Simulation summary

Formula & Symmetry & Functional & Volume [Å³ per atom] \\
\hline
tetragonal U2BiH2 & I4/mmm, #139 & PBE & 17.3 \\
tetragonal Ta2Os5CuB2 & P4/mbm, #127 & PBE & 13.1 \\